{"compound": "H2CdF4", "space_group": "C2/m", "system": "at 5 GPa", "method": "DFT-PBEsol", "largest Cd–ligand distance in the first coordination shell [Å]": 2.318, "volumetric change [%]": -10.03}
{"compound": "LaPdAl₅", "space_group": "#123", "method": "DFT-PBEsol", "mass per unit volume [g/cc]": 4.689, "mean distance to the closest neighbouring atom [Å]": 2.719, "lattice constant a [Å]": 4.371, "cell length c [Å]": 7.049, "average La-site bond length (12 nearest neighbors) [Å]": 3.076}
{"compound": "ordered Sc₀.₅Ga₀.₅YN₂", "space_group": "#65", "system": "at the lattice parameters of ScIn₂GaN₄", "method": "DFT (r2SCAN)", "electron band mass [m0]": 0.27}
{"compound": "U₃RuRh₂Sn₃", "space_group": "#174", "system": "(0001)-plane biaxial strain: +1.5%, cell clamped out of plane", "method": "DFT (r2SCAN)", "remark": "doubtful", "calculated bandgap [eV]": 0.00}
{"compound": "CaZrN₂", "space_group": "#74", "method": "r2SCAN+SOC", "D(E) averaged from about 0.4 eV below to about 0.4 eV above E_F [states/eV per atom]": 0.092}
{"compound": "thortveitite-type Cr₂P₂O₇", "method": "DFT (LDA)", "highest spin moment of any atom [μB]": 3.704}
{"compound": "PdSe₂Br₆", "space_group": "#2", "method": "HSE06+D3", "bulk modulus [GPa]": 8}
{"compound": "NpBr₃", "space_group": "#176", "system": "+2.4% isotropic strain within the (0001) plane", "method": "DFT-PBEsol", "net spin moment [Bohr magnetons per atom]": 1.00}
{"compound": "Cu₂CdSiSe₂Te₂", "space_group": "#5", "system": "-3% [001] uniaxial strain, lateral dimensions fixed", "method": "DFT (r2SCAN)", "electron band mass [m0]": 0.11}
{"compound": "ordered Mg₀.₈Cd₀.₂Te", "space_group": "#156", "method": "DFT-PBEsol", "electron band mass [m0]": 0.16}
{"compound": "BaSn2Te3", "space_group": "P-3m1", "method": "hybrid DFT (HSE06)", "atomic volume [Å³/atom]": 35.9}
{"compound": "Ba2MnB2O6", "space_group": "R-3m", "method": "DFT-PBEsol", "remark": "not the ground state", "electron band mass [m0]": 2.62}
{"compound": "CdZrSi₂O₇", "space_group": "#5", "method": "DD-r2SCANH", "calculated min. direct gap [eV]": 7.000}
{"compound": "VZnCd2Sn3", "space_group": "C2/m", "method": "SevenNet-l3i5 (machine-learned potential)", "remark": "not the ground state; doubtful: it relaxed to a cell whose proportions differ from the given one's by over 8%", "minimum optical phonon frequency ω_min at the Γ point (imaginary modes negative) [1/cm]": -54.63}
{"compound": "Sc3PtCu2", "space_group": "P4/mmm", "method": "DFT-PBEsol", "bulk modulus [GPa]": 113}
{"compound": "C₆ClI₂N₃O₆", "space_group": "#5", "method": "SevenNet-0+D3(BJ) (machine-learned potential)", "formation energy from the elements [eV atom⁻¹]": -0.06}
{"compound": "CuCl₂", "system": "two-dimensional (2D) nanosheet, uniaxial ΔL/L_0 = -1.2% along the in-plane direction orthogonal to a shortest lattice vector", "method": "DFT-PBEsol", "electron affinity [eV]": 6.35}
{"compound": "Zr₄HfVN₆", "space_group": "#12", "method": "DFT (r2SCAN)", "D(E) averaged from about 0.4 eV below to about 0.4 eV above E_F [states/eV per atom]": 0.362, "shear modulus (VRH average) [GPa]": 85.34, "Hill-averaged Young's modulus [GPa]": 217.1, "Poisson's ratio from the Hill-averaged bulk and shear moduli": 0.272, "polycrystalline longitudinal elastic wave velocity v_l [km/s]": 6.142, "polycrystalline transverse sound velocity [km/s]": 3.439}
{"compound": "Fr₂HfH₆", "space_group": "#164", "method": "SG4", "formation energy from the elements [eV atom⁻¹]": 0.00}
{"compound": "In5PAs4", "space_group": "Imm2", "method": "DFT-PBEsol", "bulk modulus [GPa]": 58}
{"compound": "CaMg₆La", "space_group": "#187", "method": "HISS", "D(E) averaged from about 0.2 eV below to about 0.2 eV above E_F [states/eV per atom]": 0.691}
{"compound": "CsCl-type TiRu", "method": "DFT-PBEsol", "second-order elastic constant C44 [GPa]": 93.35, "Poisson's ratio from the Hill-averaged bulk and shear moduli": 0.287, "polycrystalline longitudinal elastic wave velocity v_l [km/s]": 6.682, "polycrystalline transverse sound velocity [km/s]": 3.655, "Debye temperature from elastic constants [K]": 501.9}
{"compound": "ordered MgSn₀.₅Si₀.₅N₂", "space_group": "#121", "system": "P = 4.5 GPa", "method": "optB88-vdW", "calculated min. direct gap [eV]": 2.159}
{"compound": "CoPtSe₄", "space_group": "#13", "method": "hybrid DFT (HSE06)", "calculated bandgap [eV]": 0.00}
{"compound": "HfSi₃C₄", "space_group": "#215", "system": "Imm2-type order, 50% pairs of dissimilar atoms", "method": "hybrid DFT (HSE06)", "atomic volume [Å³/atom]": 11.6}
{"compound": "SiBiSe3", "space_group": "R-3", "method": "rev-vdW-DF2", "electron band mass [m0]": 0.14}
{"compound": "Nb₂Mo₅", "space_group": "#12", "method": "r2SCAN+rVV10", "D(E) averaged from about 0.2 eV below to about 0.2 eV above E_F [states/eV per atom]": 0.509}
{"compound": "Fe₃CoPd₄", "space_group": "#12", "method": "EAM (force field)", "atomic volume [Å³/atom]": 13.3}
{"compound": "Au3POSe3", "space_group": "Cm", "method": "hybrid DFT (HSE06)", "calculated bandgap [eV]": 0.00}
{"compound": "RhPt₆Ag₃", "space_group": "#156", "method": "TM", "D(E) averaged from about 0.2 eV below to about 0.2 eV above E_F [states/eV per atom]": 1.073, "electron spin polarization in an energy window around E_F [%]": 1.17, "highest spin moment of any atom [μB]": 0.411}
{"compound": "WO₃", "space_group": "#191", "system": "at the lattice parameters of UO₃", "method": "DFT-PBEsol", "spectral reflectance at 589 nm [%]": 48.87, "real refractive index (589 nm)": 4.411, "589 nm extinction coefficient": 2.287, "real refractive index (193 nm)": 1.312, "193 nm extinction coefficient": 1.629, "measured": "unstrained WO3 (P21/c): refractive index = 2.5 (single crystal, 298 K, mean of principal indices, modified Chaulnes method)"}
{"compound": "TiCo2Zn3", "space_group": "Cmmm", "method": "BEEF-vdW", "net spin moment [Bohr magnetons per atom]": 0.23}